formula, case, functional, remark, restoring force on the hafnium atom at t = 13.72 fs [eV/Å], restoring force on the hafnium atom at t = 25.44 fs [eV/Å], restoring force on the hafnium atom at t = 41.09 fs [eV/Å], restoring force on the hafnium atom at t = 58.63 fs [eV/Å], restoring force on the hafnium atom at t = 76.63 fs [eV/Å], restoring force on the hafnium atom at t = 103.55 fs [eV/Å]
"fluorinated monoclinic HfO2(001), with 7.6 bridging F per nm²", "recoil ejection of Hf from the surface, kick along the outward normal to the Hf atom, which has 4 Hf-O and 2 Hf-F bonds to the surface and lies 1.13 Å below the highest atom, 1.06 nm² cell at 0 K, one trajectory after a recoil of 17.35 eV", r2SCAN molecular dynamics, "may be off, as the trajectory didn't conserve energy well", 6.40, 5.28, 4.48, 4.98, 6.52, 5.04